Ti₂AlC in R3m by r2SCAN (remark: without LO-TO splitting) => top zone-centre optical mode 653 cm⁻¹
AgNi2VS4 in P-42m by r2SCAN (remark: without LO-TO splitting) => top zone-centre optical mode 442 cm⁻¹